Calculated properties

Formula  System  Theory  Bader charge of the Bi atom (defect charge +2) [e]  Bader charge of the Bi atom (defect charge 0) [e]  Bader charge of the Bi atom (defect charge -2) [e]
C-type Sc₂O₃  Bi-for-Sc substitution (BiSc), on the 8a site with 6 O neighbours at a mean 2.12 Å  r²SCAN  2.63  1.93  0.95